Q: What does DFT-r2SCAN give for an In atom (bonded to 5 O; to 6 O without the defect; 3.87 Å from the defect) at an O vacancy holding one H (charge -1; as H on metal; the missing O was bonded to 1 In, 1 Ga and 2 Zn; nearest metals Ga at 1.8 Å, Zn at 2.1 Å, In at 2.4 Å, Zn at 2.7 Å and Ga at 3.2 Å) in amorphous In-Ga-Zn oxide (In:Ga:Zn = 3:2:1) (remark: such values missed their lab check, which had only other elements; a learned potential made the glass; it may ionize in a larger cell; metals trap two of the electrons, and in HSE06 such forms are almost never as stable as charge +1)?
A: The C_Q(¹¹⁵In) is 203 MHz and the quadrupolar asymmetry parameter η_Q is 0.76.

Task: estimate the LAK on r²SCAN geometries result for an In atom (bonded to 7 O at 2.15 to 2.46 Å) in amorphous In-Ga-O with In:Ga = 3:1 (defect-free, quenched sample 7) (remark: such values missed their lab check, which had only other elements; a learned potential made the glass).
Answer: C_Q(¹¹⁵In) 148 MHz

Q: What does LAK on r²SCAN geometries give for an In atom (bonded to 5 O at 2.07 to 2.20 Å) in amorphous In-Zn-O with In:Zn = 5:1 (defect-free, quenched sample 5) (remark: such values missed their lab check, which had only other elements; a learned potential made the glass)?
A: The C_Q(¹¹⁵In) is 120 MHz.

Task: estimate the LAK on r²SCAN geometries result for an In atom (bonded to 6 O; to 5 O without the defect; 3.99 Å from the defect) at interstitial H (charge -1; as H on metal; nearest metals In at 1.8 Å, In at 2.0 Å, Ga at 2.4 Å, Ga at 3.3 Å and Ga at 3.6 Å) in amorphous In-Ga-O with In:Ga = 2:1 (remark: such values missed their lab check, which had only other elements; a learned potential made the glass; usually not the lowest form at this charge).
Answer: C_Q(¹¹⁵In) 243 MHz

Task: estimate the r²SCAN with semicore states result for an In atom (bonded to 6 O at 2.09 to 2.37 Å) in amorphous In-Zn-O with In:Zn = 2:1 (defect-free, quenched sample 3) (remark: such values missed their lab check, which had only other elements; a learned potential made the glass).
Answer: C_Q(¹¹⁵In) -239 MHz

Task: estimate the DFT-r2SCAN result for an In atom (bonded to 6 O; 3.98 Å from the defect) at an O vacancy with one H 4.2 Å away (charge -1; as H on metal; the missing O was bonded to 2 In and 2 Ga; the metals nearest to the vacant site are In at 1.6 Å, Zn at 1.8 Å, Ga at 1.9 Å, Ga at 3.1 Å and Ga at 3.6 Å) in a-InGaZnO (In:Ga:Zn = 2:3:1) (remark: such values missed their lab check, which had only other elements; a learned potential made the glass; it may ionize in a larger cell; metals trap two of the electrons, and in HSE06 such forms are almost never as stable as charge +1).
Answer: C_Q(¹¹⁵In) -243 MHz and quadrupolar asymmetry parameter η_Q 0.66

Q: What does HSE06 on r²SCAN geometries give for an In atom (bonded to 5 O; 3.62 Å from the defect) at an O vacancy with one H 2.7 Å away (charge -1; as H on metal; the missing O was bonded to 3 In; the metals nearest to the vacant site are Ga at 1.6 Å, In at 2.1 Å, In at 2.1 Å, In at 2.2 Å and In at 3.9 Å) in a-InGaZnO (In:Ga:Zn = 10:1:1) (remark: such values missed their lab check, which had only other elements; a learned potential made the glass; it may ionize in a larger cell; metals trap two of the electrons, and in HSE06 such forms are almost never as stable as charge +1)?
A: The C_Q(¹¹⁵In) is 209 MHz.

Q: What does r²SCAN with semicore states give for an In atom (bonded to 5 O at 2.05 to 2.39 Å) in non-crystalline In2O3 (defect-free, quenched sample 6) (remark: such values missed their lab check, which had only other elements; a learned potential made the glass)?
A: The C_Q(¹¹⁵In) is -325 MHz.

Task: estimate the HSE06 on r²SCAN geometries result for an In atom (bonded to 5 O; 3.40 Å from the defect) at an O vacancy (charge 0; the missing O was bonded to 2 In and 2 Ga; nearest metals In at 2.0 Å, Ga at 2.0 Å, Ga at 2.4 Å, In at 2.9 Å and In at 3.4 Å) in amorphous In-Ga-O with In:Ga = 1:1 (remark: such values missed their lab check, which had only other elements; a learned potential made the glass).
Answer: C_Q(¹¹⁵In) -111 MHz